r2SCAN meta-GGA predicts that the asymmetric 70.5° tilt grain boundary about [110], (0 0 1)/(-2 2 1) in CsCl-type RuAl (remark: without spin, though a magnetic state lies lower) has an excess volume per area, ΔV/A of 0.32 Å, a shortest Al-Al contact of 2.57 Å, a minimum Al–Ru separation of 2.42 Å and a shortest Ru-Ru contact of 2.33 Å.

rev-vdW-DF2 predicts that monolayer HfSe2 on a polar monolayer of CuInP2Se6 (√3×√3 on 1×1 cells, rotated by 30°, the polar layer strained to fit, the polar layer's dipole away from HfSe2, which lies on its side without the Cu) (remark: not checked against measurements) has a vacuum-aligned VBM (upper-side vacuum) of -5.684 eV and an E_CBM − E_vac (top side) of -5.193 eV.

DFT-LDA predicts that wurtzite Al0.83Sc0.17N with Y on 12.5% of the cation sites (stress-free, one quasi-random Al34Sc8Y6N48 cell, single domain) (remark: the same calculation in r2SCAN+rVV10 missed its lab check) has a piezoelectric modulus d33 of 22.3 pm/V, a piezoelectric modulus d31 of -8.5 pm/V, a piezoelectric modulus d15 of -3.6 pm/V and a thin-film piezoelectric coefficient d33,f along c, substrate-clamped of 11.77 pm/V.

HISS predicts that Ptᵢ in wurtzite GaN (net spin moment: 0 μB for charge +2, 1 μB for charge +1) (remark: such values missed their lab check) has a vertical emission energy for radiative capture of an electron by the defect in charge state +2 of 2.26 eV and an E_abs for hole photoemission to the valence band from q = +2 (vertical) of 1.80 eV.

CCSD(T)//ωB97X-D3(BJ) gives the homogeneous gas-phase silylation step TiF₄ + Si₂H₆ → Ti(SiH₃)F₃ + SiH₃F (remark: not checked against measurements; its basis overbinds saddles with such heavy atoms, so the barrier is probably too low) an enthalpy of activation at 298 K (singlet pathway, from separated reactants) of 156.2 kJ/mol.

optB88-vdW//rev-vdW-DF2 gives CH₂OH* → CH₂* + OH* on Al/Ir-terminated IrAl(110) (remark: the same calculation in rev-vdW-DF2 missed its lab check) an intrinsic activation energy of the surface step, from the adsorbed reactant of 0.42 eV.

r2SCAN meta-GGA gives CaLiPb in P6̄m2 (r2SCAN-optimized geometry) an areal ballistic conductance for transport normal to the (0001) plane of 0.204 ×10¹⁵ S/m², an areal ballistic conductance for transport normal to the (101̄0) plane of 0.213 ×10¹⁵ S/m², an areal ballistic conductance for transport normal to the (112̄0) plane of 0.218 ×10¹⁵ S/m² and an areal ballistic conductance for transport normal to the (101̄1) plane of 0.216 ×10¹⁵ S/m².

r2SCAN meta-GGA predicts that crystalline germanium (Fd-3m) with 2.0×10²⁰ cm⁻³ of indium impurities occupying 0.463% of the lattice sites (neutral dopants arranged periodically, fixed undoped r2SCAN cell, without spin-orbit interaction, Ec evaluated at L) (remark: not checked against measurements) has a number of free holes per dopant atom of 1.

r2SCAN+rVV10 gives a free-standing (011) slab of monoclinic (P21/c) Hf₀.₅Zr₀.₅O₂ with 8 cation layers (hafnium and zirconium occupying alternate planes, 3 H₂O added to each face of the 38 Å² cell) (remark: not checked against measurements; sensitive to the arrangement of H) an ECoN in cation layer 7 (numbered from the side with the higher vacuum level) of 6.4 and an ECoN in cation layer 8 (numbered from the side with the higher vacuum level) of 6.6.

HSE06 on r2SCAN+rVV10 geometries predicts that Sr-doped m-ZrO₂ (P21/c), 3.12 cat% Sr, with 1.56% compensating O vacancies (Zr₃₁SrO₆₃ SQS supercell, one configuration, matched to the polar phase's (001) plane at -2% biaxial strain, own lowest-energy orientation) (remark: not checked against measurements) has an energy relative to the polar orthorhombic Pca2_1 film of -35.1 meV per formula unit.

HSE06 ΔSCF on r2SCAN geometries gives an O atom (neighbours Zn at 1.87 Å (which has 4 O), Zn at 1.99 Å (4 O), Zn at 2.06 Å (5 O), In at 2.24 Å (5 O)) in low-density a-InGaZnO₄ model with ρ = 4.75 g·cm⁻³ (no defects, quench #3) (remark: not checked against measurements; a learned potential made the glass) a XPS chemical shift ΔEb of the O 1s level relative to its mean in the defect-free film of -0.34 eV.

r2SCAN + a wind-force scattering model predicts that the hop of a single Pt impurity into an adjacent Ru vacancy in Ru in P6₃/mmc (hop length 2.7 Å, hop vector (1, 1, 0) in units of the lattice vectors a, b, c) (remark: this method missed its lab check; its sign is often wrong in transition metals) has a wind effective valence times resistivity, K, with the current parallel to the atomic jump (negative sign for a wind force along the electron flow) of -29 micro-ohm cm.

RPBE//r2SCAN+rVV10 gives the etch reaction AgCl(s) + SMe2(g) → AgCl(SMe2)(g) of bulk AgCl in Fm-3m (remark: only r2SCAN+rVV10 has a lab check's verdict) an overall ΔE per removed atom of -0.08 eV.

DD-r2SCAN gives Li_In in zinc-blende InP (most stable geometry for each charge state) a lowest eigenvalue of the elastic dipole tensor in charge state -1, with the Fermi level at the VBM (positive for lattice expansion) of -5.8 eV, an intermediate principal double-force moment of the defect (elastic dipole, positive = expansive), charge -1, Fermi level at the top of the valence band of -1.0 eV and a maximum eigenvalue of the elastic dipole tensor Pij for q = -1 and EF = E_VBM (positive = expansive) of -1.0 eV.

r2SCAN + T-matrix and Boltzmann transport predicts that C_Sb in zinc-blende GaSb in F4̄3m (q = -1, without phonon-carrier scattering) (remark: this method missed its lab check on dopants that give free carriers; the defect's scattering is probably a little low) has a κL at 300 K with 1 × 10¹⁷ defects/cm³ of 36.2 W/m-K, a phonon heat conductivity for 1 × 10¹⁸ defects per cubic centimetre at 300 K of 35.9 W/m-K, a κL at 300 K with 1 × 10¹⁹ defects/cm³ of 33.1 W/m-K, a κph (T = 300 K, N_def = 1 × 10²⁰ cm⁻³) of 21.6 W/m-K and a κL at 300 K with 1 × 10²¹ defects/cm³ of 8.49 W/m-K.

binary-encounter-Bethe (BEB) theory on Hartree-Fock orbitals with an ωB97M-V threshold predicts that gaseous SnMe(vinyl) (name: methyl(vinyl)tin) (remark: not checked against measurements) has a total ionization cross section at an incident electron energy of 70 eV of 12.5 Å², a total ionization cross section at an incident electron energy of 100 eV of 11.7 Å², a total ionization cross section at an incident electron energy of 200 eV of 8.85 Å², a total ionization cross section at an incident electron energy of 500 eV of 4.99 Å² and a total ionization cross section at an incident electron energy of 1000 eV of 2.98 Å².

r2SCAN+rVV10 gives a surface O atom (bonded to 3 Ti, and to Si of the adsorbate; 0.1 Å above the adsorbate-free surface's top heavy atom) beside the adsorbed product of the step O-H* + SiMe3(NMe2) → O-SiMe3* + HNMe2 on TiN(111) covered by 2/3 ML O + 1/3 ML OH, both on the N sites that continue the bulk lattice (1.08 nm⁻² coverage) (remark: an idealized termination; the product may have lower forms) a d_O-Ti of 2.17 Å and an O–Si(ads) bond length of 1.72 Å.

binary-encounter-Bethe (BEB) theory on Hartree-Fock orbitals with an ωB97M-V threshold gives gaseous GeH3(SH) (name: (sulfanyl)germane) (remark: not checked against measurements) a total ionization cross section at an incident electron energy of 10 eV of 0.0591 Å², a total ionization cross section at an incident electron energy of 12 eV of 0.465 Å², a total ionization cross section at an incident electron energy of 15 eV of 1.68 Å², a total ionization cross section at an incident electron energy of 20 eV of 3.93 Å², a total ionization cross section at an incident electron energy of 30 eV of 6.75 Å² and a total ionization cross section at an incident electron energy of 50 eV of 8.53 Å².

r2SCAN+rVV10 predicts that an inhibitor layer of phenylphosphonic acid (bound by PhPO3H2 + OH* → PC6H5O3* + H* + H2O) on amorphous HfO₂ with 6.7 OH/nm² (grafting density 0.8 molecules/nm², 1.19 nm² simulation cell) (remark: one patch of a glass that a learned potential made; the first product reacted further) has a van der Waals surface coverage of 0.29, a largest gap diameter of 7.6 Å and a ⟨z_top⟩ of the adsorbed molecules relative to the surface of 4.4 Å.

r2SCAN meta-GGA predicts that an In atom (bonded to 6 O at 2.13 to 2.26 Å) in amorphous In-Ga-Zn-O (In:Ga:Zn = 2:1:2) (no defects, quench #3) (remark: such values missed their lab check, which had only other elements; a learned potential made the glass) has a nuclear quadrupole interaction constant C_Q(¹¹⁵In) of -188 MHz and an asymmetry parameter of the nuclear quadrupole interaction of 0.24.

r2SCAN with semicore states gives an O atom (bonded to 3 In and 1 Zn at 2.11 to 2.14 Å) in amorphous In-Ga-Zn oxide (In:Ga:Zn = 5:1:6) (defect-free, quenched sample 4) (remark: such values missed their lab check; a learned potential made the glass) a ¹⁷O QCC (C_Q) of -3.68 MHz.

r2SCAN meta-GGA gives an O atom (bonded to 3 Ga; 2.85 Å from the defect) at an O vacancy holding one H (charge -1; as H on metal; the missing O was bonded to 3 Ga; nearest metals Ga at 1.6 Å, Ga at 1.9 Å, Ga at 2.4 Å, Ga at 3.2 Å and Ga at 3.5 Å) in Ga₂O₃ with an amorphous structure (remark: such values missed their lab check; a learned potential made the glass; metals trap two of the electrons, and in HSE06 such forms are almost never as stable as charge +1) a ¹⁷O QCC (C_Q) of 5.39 MHz and an asymmetry parameter of the nuclear quadrupole interaction of 0.54.

HSE06 hybrid DFT gives Ni₂SnZr₂ in P4/mbm (remark: not checked against measurements; the lattice has imaginary phonons at 295 K in one or more functionals) a ρλ along the a axis at constant λ of 47.1 ×10⁻¹⁶ Ω m², a c-axis ρ₀λ figure of merit in the constant-mean-free-path approximation of 8.06 ×10⁻¹⁶ Ω m² and a product of bulk resistivity and electron mean free path, averaged over current directions, with constant mean free path of 18.0 ×10⁻¹⁶ Ω m².

r2SCAN meta-GGA gives a Zn atom (bonded to 3 O; to 4 O without the defect; 3.68 Å from the defect) at interstitial H (charge -1; as a hydroxyl; nearest metals Zn at 2.4 Å, In at 2.5 Å, Zn at 2.6 Å, In at 2.6 Å and Zn at 2.8 Å) in amorphous In-Zn-O with In:Zn = 1:3 (remark: not checked against measurements; a learned potential made the glass; metals trap two of the electrons, and in HSE06 such forms are almost never as stable as charge +1; includes a lasting rearrangement of the glass; without the cell's charged background, about 0.2 eV higher per unit of positive charge; with the core hole its sign may differ) an initial-state Zn 1s core-level binding energy shift relative to the Zn average in the defect-free film of 0.67 eV and a defect-induced initial-state shift in the Zn 1s binding energy of the same atom of 1.00 eV.

PBEsol on r2SCAN+rVV10 geometries predicts that zirconium substituted on the hafnium site at the 180° domain wall on (010) in ferroelectric Pca2_1 Hf₀.₅Zr₀.₅O₂ (Pbca-like DW, reversed tetragonal mode, in-register polar layers, c-layered cations, q = 0, defect at nonpolar parent position (0, 0, 0), ADW = 53 Å² per defect) (remark: not checked against measurements) has a defect binding energy at the domain wall, where positive values favor binding of 0.001 eV and a magnitude of the defect energy difference between the two domains of 0.000 eV.

ωB97M-V/SMD//B3LYP-D4 with no outer waters predicts that the aqueous conversion of [Fe(NH2OH)3(H2O)3]³⁺ (octahedral, sextet, ligand bound by 3 O on N, protonated at amine N ×3) to [Fe(NH2OH)3(H2O)3]³⁺ (octahedral, doublet, ligand bound by 3 O on N, protonated at amine N ×3) (ligand, in any protonation state: hydroxylamine) (remark: not checked against measurements) has a standard Gibbs free energy change at 25 °C of 63.7 kJ/mol.

scalar-relativistic CCSD(T) predicts that an isolated pair of neutral Mn and Br atoms (lowest electronic state found, head-on collision, by centre-of-mass energy) (remark: not checked against measurements; less sure, as one determinant describes the pair poorly) has a minimum internuclear distance at a collision energy of 1 eV of 1.791 Å, a minimum internuclear distance at a collision energy of 3 eV of 1.700 Å, a minimum internuclear distance at a collision energy of 10 eV of 1.516 Å and a minimum internuclear distance at a collision energy of 100 eV of 1.026 Å.

r2SCAN-D4//ωB97X-D3(BJ) predicts that electron-impact dissociative attachment of HCHO gas forming HCO and H⁻ (remark: not checked against measurements) has a thermochemical threshold at 0 K of 2.88 eV.

r2SCAN on r2SCAN+rVV10 geometries predicts that an N atom (bonded to 3 C and Al) of intact adsorbed AlH3(NEtMe2) on α-cristobalite SiO2(101) with 4.9 single silanols per nm² (coverage 0.61 per nm²) has a ground-state Bader charge of N of -1.22 e, a QTAIM charge of N in the presence of the core hole, including the hole's charge of -1.20 e and a number of electrons gained by the adsorbate on core-hole formation from Bader analysis, which overestimates the charge transfer of 0.07.

r2SCAN+rVV10 predicts that a neutral C atom on Si's site in clean Si(001)-2×1, strained by −1.5% in its plane (2.29 nm² cell) (remark: this method missed its lab check) has a segregation energy from the ninth atomic layer to the sixth atomic layer (negative if favourable) of -0.06 eV.

B3LYP-D4/C-PCM gives the fourth intermediate in the aqueous cleavage of the Si-N bond of Si(NH2)3-NH2 (a cluster model of silicon nitride) by H3PO4 (3 further explicit waters, etchant at 1 mol/L, associative path; at this point: adduct) a Si–N(leaving group) distance of 1.949 Å.

a collision-limit estimate on ωB97M(2)//PBE0-D3(BJ) predicts that the gas-phase reaction Bi(NMe2)3 → Bi(NMe2)2 + NMe2 (remark: not checked against measurements) has an upper-limit estimate of log10(k∞ / s⁻¹) at T = 200 °C of -1.4, an upper-limit estimate of log10(k∞ / s⁻¹) at T = 300 °C of 2.4 and an upper-limit estimate of log10(k∞ / s⁻¹) at T = 400 °C of 5.0.